O vacancy with extra NH, near the a-HfO2/a-In3GaZn2O8 interface, 0.5 Å into the a-In3GaZn2O8 from interface 1 by HISS (remark: one site in one model; a metastable level in HSE06; the passivant doesn't stay bonded at the defect; includes a wider rearrangement of the stack; its depth differs with its charge; the same calculation in HSE06 missed its lab check) -> transition level above valence band of amorphous In3GaZn2O8 (+2/+1) 1.58 eV